- zirconium disilicide (ZrSi$_{2}$) in Cmcm, orthorhombic, B$_\text{i}$, lowest-energy site, kick-out configuration with B on the Si site, B coordinated by 3 Si, host Si displaced from lattice sites: DFT-r2SCAN d$_{min}$(B-Si) 2.04 Å, B offset from the closest perfect-lattice Si position (a vacancy) 0.32 Å